DFT results

Crystal, Symmetry, Case, Method, Remark, Result
wurtzite GaN, P63mc, "Li on Ga's site next to Mn on Ga's site, charge 0, Cs symmetry, local vibrational mode: the 6th highest of 7, mostly of atoms other than the defect's Li, in a phonon gap", r2SCAN, -, fraction of the mode's kinetic energy on one N atom 2.21 Å from the defect Li atom 0.71; kinetic energy fraction of the mode localized on a Mn atom near the defect 0.06; fractional contribution of the defect's lithium atom to the kinetic energy of the mode 0.05; kinetic energy fraction of the mode localized on a N atom near the defect 0.03
4H-SiC, -, "S(C)–Si(C) complex, 4H polytype, charge +2, C1 symmetry, local vibrational mode: the highest of 3, in a phonon gap", r2SCAN, -, fractional contribution of the defect's silicon atom to the kinetic energy of the mode 0.47; fraction of the mode's kinetic energy on one Si atom 2.15 Å from the defect Si (larger fraction of 2 such atoms) 0.15; fractional contribution to the mode kinetic energy from one Si neighbor 2.13 Å from the defect's Si 0.14; mode KE fraction on a Si neighbor at 2.15 Å from the defect Si (lower value of 2 such neighbors) 0.06; tilt of the defect Si atom's oscillation direction away from the c-axis 37 degrees
HfO2, Pca21, "Ta on Hf's site next to interstitial H, charge -3, C1 symmetry, local vibrational mode: the 3rd highest of 3", r2SCAN, may lie within the host's longitudinal optical band, fractional contribution of the defect's hydrogen atom to the kinetic energy of the mode 0.41; fraction of the mode's kinetic energy on one O atom 2.07 Å from the defect H atom 0.12; mode kinetic energy fraction on the larger contributor of 2 nearby O atoms 0.08; fractional contribution of a nearby oxygen atom to the kinetic energy of the mode (lesser of 2 such contributions) 0.08; fraction of the mode's kinetic energy on one O atom 2.18 Å from the defect H atom 0.04; fraction of the mode's kinetic energy on one O atom 2.20 Å from the defect H atom 0.02
rutile GeO₂, -, "N(O)–Hᵢ complex, charge +1, Cs symmetry, local vibrational mode: the 3rd highest of 3, a bend or wag of H across its bond to O", r2SCAN, -, fractional contribution of the defect's hydrogen atom to the kinetic energy of the mode 0.86; fraction of the mode's kinetic energy on one O atom 0.99 Å from the defect H atom 0.08; tilt of the defect H atom's oscillation direction away from the c-axis 0 degrees
zinc-blende InP, F-43m, "O on P's site next to interstitial H, charge +2, Cs symmetry, local vibrational mode: the 5th highest of 5, in a phonon gap", r2SCAN, the structure may be metastable in r2SCAN, fractional contribution of the defect's oxygen atom to the kinetic energy of the mode 0.59; fractional contribution of the defect's hydrogen atom to the kinetic energy of the mode 0.07; KE(In)/KE(mode) for In at 2.29 Å from defect O (higher ratio of 2 such atoms) 0.05; mode kinetic energy fraction on In at 2.29 Å from the defect O atom (lower value of 2 such neighbors) 0.05; angle between ⟨111⟩ and the displacement of the defect O atom 5 degrees
A-type La₂O₃, -, "Y(La)–Hᵢ complex, charge -1, Cs symmetry, local vibrational mode: the 4th highest of 4, mostly of atoms other than the defect's H", r2SCAN, may lie within the host's longitudinal optical band, fraction of the mode's kinetic energy on one O atom 2.58 Å from the defect H atom 0.20; proportion of the vibrational mode's kinetic energy carried by an O neighbour 2.56 Å away from the H of the defect (greatest share of 4 such neighbours) 0.12; fractional contribution to the mode's kinetic energy from the 2nd largest contributor of 4 oxygen atoms 2.56 Å from the defect's hydrogen 0.11; fraction of the mode's kinetic energy on one O atom 2.61 Å from the defect H atom 0.09; fraction of the mode's kinetic energy on an O atom 2.56 Å from the defect's H (3rd largest fraction among 4 such atoms) 0.08; fraction of the mode's kinetic energy on one O atom 2.56 Å from the defect H (4th largest among 4 such O atoms) 0.08